r2SCAN+U predicts that Mn1 O8 Ru1 Sr4 (space group Cmmm, orthorhombic) has an E(VB) − E(VB−1) in the spin channel of the valence-band maximum of 1.27 eV.
r2SCAN+rVV10 predicts that Bi1 Sr3 Te4 (space group I4/mmm, tetragonal) has an ε2^inter(3 eV) of 3.2 and an ε2^inter(5 eV) of 6.2.
r2SCAN gives La2 O7 Sc2 Sr1 (space group I4/mmm, tetragonal) an electron DOS mass mde of 1.1 m0, an effective density of states at the conduction band edge at 300 K of 2.8e+19 cm⁻³, a CB1–CB2 separation of 0.55 eV, a hole effective mass of 2.8 m0, a density of states effective mass of holes of 7.2 m0 and a VB effective density of states at 300 K of 4.8e+20 cm⁻³.
r2SCAN shifted to the HSE06 gap gives KBi(CO3)2 (space group C2/c) a long-wavelength refractive index of 1.76, an electronic part of the relative permittivity (εel) of 3.11, a refractive index at 589 nm of 1.79, a long-wavelength Δn of 0.131, a birefringence Δn at 589 nm of 0.139 and a constringence of 38.
HSE06 gives Co1 Cu1 Mg14 O16 (space group Pmmm, orthorhombic) a magnitude of the largest Co magnetic moment within atomic spheres of 2.60 μ_B and a magnitude of the largest Cu magnetic moment within atomic spheres of 0.75 μ_B.
r2SCAN gives Ir1 Ni2 Y6 (space group Immm, orthorhombic) a DOS at EF of 0.75 per eV per atom.
r2SCAN shifted to the HSE06 gap gives La2 O10 Te2 W1 (space group C2/c, monoclinic) a direct optical absorption onset E_onset at 1 μm⁻¹ of 4.87 eV, a calculated optical absorption onset relative to Eg of 0.04 eV, a direct optical absorption onset E_onset at 10 μm⁻¹ of 5.03 eV, a direct absorption coefficient at 589 nm of 0.00 per μm and a maximum theoretical PV efficiency for a 0.5-micrometer-thick absorber (direct absorption only) of 0.0 %.
r2SCAN predicts that Nb1 P1 V2 (space group Cmcm, orthorhombic) (remark: metallic, and in good metals electrons carry most of the heat) has a bulk-to-shear modulus ratio of 1.88, a longitudinal sound velocity vL of 7.40 km/s, a transverse speed of sound of 4.13 km/s, a Debye sound velocity vD of 4.59 km/s, a characteristic Debye temperature Θ of 568 K and a minimum lattice thermal conductivity κ_min of 1.5 W m⁻¹ K⁻¹.